## elementary step SiHOCH(CH2N(CH3)2)(CH3)* → SiOCH(CH2N(CH3)2)(CH3)* + H* on the nickel-terminated (100) surface of δ-Ni2Si (lattice parameters b < a < c)
harmonic transition-state theory on optB88-vdW//rev-vdW-DF2 results
remark: the same calculation in rev-vdW-DF2 missed its lab check on barriers; no saddle, as the path falls straight to the products
200 °C forward rate constant, log10(k/s⁻¹): 9.0
300 °C forward rate constant, log10(k/s⁻¹): 9.7
400 °C forward rate constant, log10(k/s⁻¹): 10.3
log10 k_b (s⁻¹ per site, unit coverages) at 300 °C: 10.2

## MoI2* + H* → MoI* + HI* on the Si-terminated (10-11) surface of hexagonal MoSi2
harmonic transition-state theory on rev-vdW-DF2 results
remark: this method missed its lab check on barriers; the saddle is only one stage's, and another may be higher; DFT didn't follow the whole path
lg(k_f/s⁻¹) at 200 °C, site-normalised, unit coverages: -3.1
lg(k_f/s⁻¹) at 300 °C, site-normalised, unit coverages: -0.3
lg(k_f/s⁻¹) at 400 °C, site-normalised, unit coverages: 1.7
log10 k_b (s⁻¹ per site, unit coverages) at 300 °C: 11.3

## the reaction MoCl5* + Si* → MoCl4* + SiCl* on Mo(110) precovered with 10.7 Si per nm², 1.12 nm² cell
harmonic transition-state theory on rev-vdW-DF2 results
remark: this method missed its lab check on clean surfaces' barriers; an adsorbed state may be short-lived; it may split as it lands; the saddle has no imaginary mode on a rigid slab; the barrier may be too low, as DFT didn't follow the whole path; DFT didn't follow the whole path; may be too fast, as any rise to the separated fragments isn't counted
lg(k_f/s⁻¹) at 200 °C, site-normalised, unit coverages: 7.4
lg(k_f/s⁻¹) at 300 °C, site-normalised, unit coverages: 8.1
lg(k_f/s⁻¹) at 400 °C, site-normalised, unit coverages: 8.6

## the reaction CH3I* → CH3* + I* on Ni(111)
harmonic transition-state theory on optB88-vdW//rev-vdW-DF2 results
remark: the same calculation in rev-vdW-DF2 missed its lab check on barriers
200 °C forward rate constant, log10(k/s⁻¹): 8.1
300 °C forward rate constant, log10(k/s⁻¹): 9.0
400 °C forward rate constant, log10(k/s⁻¹): 9.6
log10 k_b (s⁻¹ per site, unit coverages) at 300 °C: -2.5
log10 of the reaction probability per incident gas molecule at 300 °C: 0.0

## the reaction Ti(CH3CH(CH3)O)3N* → Ti(CH3CH(CH3)O)3* + N* on N/Ti-terminated TiN(100)
harmonic transition-state theory on RPBE//rev-vdW-DF2 results
remark: the saddle has no imaginary mode on a rigid slab
200 °C forward rate constant, log10(k/s⁻¹): -9.6
300 °C forward rate constant, log10(k/s⁻¹): -5.6
400 °C forward rate constant, log10(k/s⁻¹): -2.8

## 1,3-CHD_ads → cyclo[CH2CHCHCHCHCH]_ads + H_ads on the (111) facet of Rh, chd: 1,3-cyclohexadiene
harmonic transition-state theory on optB88-vdW//rev-vdW-DF2 results
remark: the same calculation in rev-vdW-DF2 missed its lab check on barriers; the saddle is mainly another motion than the bond's breaking
200 °C forward rate constant, log10(k/s⁻¹): 9.9
300 °C forward rate constant, log10(k/s⁻¹): 10.4
400 °C forward rate constant, log10(k/s⁻¹): 10.8
log10 k_b (s⁻¹ per site, unit coverages) at 300 °C: 4.8
log10 of the reaction probability per incident gas molecule at 300 °C: 0.0

## elementary step H2O* + * → OH* + H* on Mo5Si3(110) with Si termination
harmonic transition-state theory on r²SCAN+rVV10//rev-vdW-DF2 results
remark: the same calculation in rev-vdW-DF2 missed its lab check on barriers
200 °C forward rate constant, log10(k/s⁻¹): 7.1
300 °C forward rate constant, log10(k/s⁻¹): 7.9
400 °C forward rate constant, log10(k/s⁻¹): 8.5
log10 k_b (s⁻¹ per site, unit coverages) at 300 °C: -1.7
log10 of the reaction probability per incident gas molecule at 300 °C: -3.0

## the reaction CH3I* → CH3* + I* on Si-terminated PtSi(011) (axes b < a < c)
harmonic transition-state theory on optB88-vdW//rev-vdW-DF2 results
remark: the same calculation in rev-vdW-DF2 missed its lab check on barriers
200 °C forward rate constant, log10(k/s⁻¹): 8.1
300 °C forward rate constant, log10(k/s⁻¹): 8.8
400 °C forward rate constant, log10(k/s⁻¹): 9.3
log10 k_b (s⁻¹ per site, unit coverages) at 300 °C: -10.4
log10 of the reaction probability per incident gas molecule at 300 °C: -1.4

## reaction CCHCHCHCC* + O* → CCHCCHCC* + OH* on the Ru(10-15) surface
harmonic transition-state theory on r²SCAN+rVV10//rev-vdW-DF2 results
remark: the same calculation in rev-vdW-DF2 missed its lab check on barriers; the barrier may be too low, as DFT didn't follow the whole path; the barrier may be far too high, as the path may not begin at the reactant's lowest pose
lg(k_f/s⁻¹) at 200 °C, site-normalised, unit coverages: -11.2
lg(k_f/s⁻¹) at 300 °C, site-normalised, unit coverages: -6.9
lg(k_f/s⁻¹) at 400 °C, site-normalised, unit coverages: -3.8
log10 k_b (s⁻¹ per site, unit coverages) at 300 °C: -0.6

## elementary step CO2* + * → CO* + O* on Mo3Si(110) with Si termination
harmonic transition-state theory on optB88-vdW//rev-vdW-DF2 results
remark: the same calculation in rev-vdW-DF2 missed its lab check on barriers
200 °C forward rate constant, log10(k/s⁻¹): 10.7
300 °C forward rate constant, log10(k/s⁻¹): 11.3
400 °C forward rate constant, log10(k/s⁻¹): 11.7
log10 k_b (s⁻¹ per site, unit coverages) at 300 °C: -0.5
log10 of the reaction probability per incident gas molecule at 300 °C: -1.5

## CH2NH2(ads) → CH2NH(ads) + H(ads) on Al-terminated θ-phase CuAl2(001)
harmonic transition-state theory on r²SCAN+rVV10//rev-vdW-DF2 results
remark: the same calculation in rev-vdW-DF2 missed its lab check on barriers
200 °C forward rate constant, log10(k/s⁻¹): 4.9
300 °C forward rate constant, log10(k/s⁻¹): 6.3
400 °C forward rate constant, log10(k/s⁻¹): 7.3
log10 k_b (s⁻¹ per site, unit coverages) at 300 °C: -0.3

## Al(CH3)3(ads) → Al(CH3)2(ads) + CH3(ads) on mixed-terminated (Al/Ni) NiAl(110)
harmonic transition-state theory on RPBE//rev-vdW-DF2 results
200 °C forward rate constant, log10(k/s⁻¹): 11.2
300 °C forward rate constant, log10(k/s⁻¹): 11.6
400 °C forward rate constant, log10(k/s⁻¹): 11.8
log10 k_b (s⁻¹ per site, unit coverages) at 300 °C: 10.1
log10 of the reaction probability per incident gas molecule at 300 °C: -7.0

## MoNBr* dissociation to MoN* and Br* on the Mo/N termination of β-Mo2N(001)
harmonic transition-state theory on rev-vdW-DF2 results
remark: this method missed its lab check on barriers; the saddle has no imaginary mode on a rigid slab
200 °C forward rate constant, log10(k/s⁻¹): 5.8
300 °C forward rate constant, log10(k/s⁻¹): 7.0
400 °C forward rate constant, log10(k/s⁻¹): 7.9
log10 k_b (s⁻¹ per site, unit coverages) at 300 °C: 10.2

## SiFI2(ads) → SiI2(ads) + F(ads) on Si-terminated tetragonal WSi2(112)
harmonic transition-state theory on RPBE//rev-vdW-DF2 results
remark: the surface itself rearranges
200 °C forward rate constant, log10(k/s⁻¹): 3.9
300 °C forward rate constant, log10(k/s⁻¹): 5.4
400 °C forward rate constant, log10(k/s⁻¹): 6.5

## dissociation of adsorbed Nb(CH3NCH2) into adsorbed Nb and adsorbed CH3NCH2 on the Si-terminated NbSi2(10-12) surface
harmonic transition-state theory on rev-vdW-DF2 results
remark: this method missed its lab check on barriers; the surface itself rearranges
200 °C forward rate constant, log10(k/s⁻¹): -0.4
300 °C forward rate constant, log10(k/s⁻¹): 1.7
400 °C forward rate constant, log10(k/s⁻¹): 3.2
log10 k_b (s⁻¹ per site, unit coverages) at 300 °C: 5.5

## surface reaction SiH3OC(CF3)(CHC(CF3)(O))(ads) → hfac(ads) + SiH3(ads) on Ir(211), hfac: hexafluoroacetylacetonate
harmonic transition-state theory on rev-vdW-DF2 results
remark: this method missed its lab check on barriers; it probably has a faster way to split; only an estimate, as no saddle converged; a reactant or product has no intact minimum; further bonds break past the saddle
200 °C forward rate constant, log10(k/s⁻¹): 10.5
300 °C forward rate constant, log10(k/s⁻¹): 10.9
400 °C forward rate constant, log10(k/s⁻¹): 11.2
log10 of the reaction probability per incident gas molecule at 300 °C: 0.0

## fluorine transfer from adsorbed Ta(NH)F2 to the N-terminated ε-TaN(10-11) surface to form adsorbed Ta(NH)F
harmonic transition-state theory on optB88-vdW//rev-vdW-DF2 results
remark: the same calculation in rev-vdW-DF2 missed its lab check on barriers; an earlier saddle may be higher
200 °C forward rate constant, log10(k/s⁻¹): 6.0
300 °C forward rate constant, log10(k/s⁻¹): 7.3
400 °C forward rate constant, log10(k/s⁻¹): 8.1
log10 k_b (s⁻¹ per site, unit coverages) at 300 °C: 4.9

## acetylacetonate release AlH(acac)* → AlH* + acac* on cobalt (0001), acac: acetylacetonate
harmonic transition-state theory on rev-vdW-DF2 results
remark: this method missed its lab check on barriers
200 °C forward rate constant, log10(k/s⁻¹): -3.9
300 °C forward rate constant, log10(k/s⁻¹): -1.3
400 °C forward rate constant, log10(k/s⁻¹): 0.6
log10 k_b (s⁻¹ per site, unit coverages) at 300 °C: 10.7

## CH3CHCH3* ⟶ CH3CHCH2* + H* at the Al-terminated (110) facet of γ-phase TiAl
harmonic transition-state theory on RPBE//rev-vdW-DF2 results
200 °C forward rate constant, log10(k/s⁻¹): 2.1
300 °C forward rate constant, log10(k/s⁻¹): 4.0
400 °C forward rate constant, log10(k/s⁻¹): 5.3
log10 k_b (s⁻¹ per site, unit coverages) at 300 °C: 3.0

## the reaction C2* → 2 C* on Al/Sc-terminated Al3Sc(111) precovered with 13.8 Al per nm², 1.16 nm² cell
harmonic transition-state theory on rev-vdW-DF2 results
remark: this method missed its lab check on clean surfaces' barriers
200 °C forward rate constant, log10(k/s⁻¹): 9.5
300 °C forward rate constant, log10(k/s⁻¹): 10.1
400 °C forward rate constant, log10(k/s⁻¹): 10.6
log10 k_b (s⁻¹ per site, unit coverages) at 300 °C: 1.7

## reaction cyclo[CH(SiI3)CHCHCHCH]* → cyclo[CH(SiI2)CHCHCHCH]* + I* on Si-terminated C49-TiSi2(021) (axes a < c < b)
harmonic transition-state theory on r²SCAN+rVV10//rev-vdW-DF2 results
remark: the same calculation in rev-vdW-DF2 missed its lab check on barriers
200 °C forward rate constant, log10(k/s⁻¹): 6.5
300 °C forward rate constant, log10(k/s⁻¹): 7.6
400 °C forward rate constant, log10(k/s⁻¹): 8.4
log10 k_b (s⁻¹ per site, unit coverages) at 300 °C: -1.5
log10 of the reaction probability per incident gas molecule at 300 °C: -0.1

## SiF2_ad → SiF_ad + F_ad on IrSi (011) (Si-terminated, axes b < a < c)
harmonic transition-state theory on optB88-vdW//rev-vdW-DF2 results
remark: the same calculation in rev-vdW-DF2 missed its lab check on barriers
200 °C forward rate constant, log10(k/s⁻¹): 8.0
300 °C forward rate constant, log10(k/s⁻¹): 8.8
400 °C forward rate constant, log10(k/s⁻¹): 9.4
log10 k_b (s⁻¹ per site, unit coverages) at 300 °C: 10.1
log10 of the reaction probability per incident gas molecule at 300 °C: 0.0

## formation of TiCpCl2* + Al(CH3)2Cl* from TiCpCl3* + Al(CH3)2* on the Al-terminated Al3Ti(110) slab
harmonic transition-state theory on optB88-vdW//rev-vdW-DF2 results
remark: the same calculation in rev-vdW-DF2 missed its lab check on barriers; a lower minimum lies just before the saddle; further bonds break past the saddle
lg(k_f/s⁻¹) at 200 °C, site-normalised, unit coverages: 11.3
lg(k_f/s⁻¹) at 300 °C, site-normalised, unit coverages: 11.3
lg(k_f/s⁻¹) at 400 °C, site-normalised, unit coverages: 11.2

## AlI2(a) → AlI(a) + I(a) on CoAl(110)-Al/Co
harmonic transition-state theory on RPBE//rev-vdW-DF2 results
remark: a bond is so stretched that an adsorbate may be little more than its pieces
200 °C forward rate constant, log10(k/s⁻¹): 11.2
300 °C forward rate constant, log10(k/s⁻¹): 11.5
400 °C forward rate constant, log10(k/s⁻¹): 11.7